Computed values

| Formula | Symmetry | System | experiment | Method | Result |
|---|---|---|---|---|---|
| AuPdSn2 | P3m1 | - | - | optB88-vdW | DOS within ~0.4 eV of EF 0.392 states/eV per atom |
| LaBiAl2O6 | R32 | at 8 GPa | - | HSE06@PBE | calculated electronic band gap 4.06 eV |
| orthorhombic cobalt ditelluride | Pnnm | - | formation enthalpy -19.5 kcal/mol (measured at 603-723 K, corrected to 298 K with estimated heat capacity change, emf cell) | rev-vdW-DF2 | heat of formation -0.20 eV/atom |
| indium oxide (In2O3) | C2/m | - | In2O3 (cubic, Ia-3): electron mass 0.3 m_e | r2SCAN meta-GGA | average electron effective mass 0.19 m0 |